DFT results

Task: estimate the r²SCAN result for Cl substituting for Te (next to 4 Hg) in HgZnSTe (P-4m2) (1 in 8).
Answer: calculated widest band gap in the vicinity of the Fermi level 0.205 eV and calculated HOMO-LUMO gap 0.000 eV

Q: What does MS-B86bl give for a neutral missing Ta atom in Hf3TaN4 (No. 25) (relative to the pure elements, supercell of 32 atoms) (remark: doubtful: it includes the strain energy of another functional's geometry)?
A: The ΔEf is 1.9 eV.

Task: estimate the r²SCAN result for a substitutional Ag impurity at the Sn site in fluorite-type PtSn2 (No. 225) (substituted fraction x = 1/16) (remark: doubtful).
Answer: substitution energy 0.2 eV

Task: estimate the r²SCAN result for the (100) face of Ti3PdAl2 (No. 65) (film 5.7 angstroms in thickness).
Answer: density of states N(E) averaged over approximately EF ± 0.2 eV 1.115 states/eV per atom

Q: What does GGA-PBEsol give for a substitutional Y impurity at the U site in UReB3 (No. 194) (substituted fraction x = 1/6)?
A: The substitution energy is 0.2 eV.

Q: What does r2SCAN+SOC give for the (10-10) face of Os2B3 (No. 194) (film 5.1 angstroms in thickness)?
A: The electron work function is 5.2 eV.

Task: estimate the r2SCAN+D3(BJ) result for a nanosheet of Nb2Se (No. 129) (2 ML).
Answer: density of states N(E) averaged over approximately EF ± 0.2 eV 0.586 states/eV per atom

Q: What does LDA give for the (110) face of Y2NiF8 (No. 12) (film 11.0 angstroms in thickness)?
A: The VBM depth below vacuum is 5.8 eV.

Q: What does HSE give for a substitutional Pt impurity at the Mn site in namansilite (NaMnSi2O6) (substituted fraction x = 1/4)?
A: The substitution energy is 4.5 eV.

Q: What does r²SCAN give for a neutral Hg-on-Cd antisite (site 1 of 3) in ordered Mg0.125Cd0.375Hg0.5Te (No. 25) (relative to the pure elements, supercell of 32 atoms)?
A: The ΔEf is 0.8 eV.

Task: estimate the HISS result for ilmenite-type SnTiO3 (R-3).
Answer: calculated minimum direct energy gap 2.654 eV

Q: What does r²SCAN give for La2PtPd (No. 166)?
A: The enthalpy of formation is -1.0 eV per atom.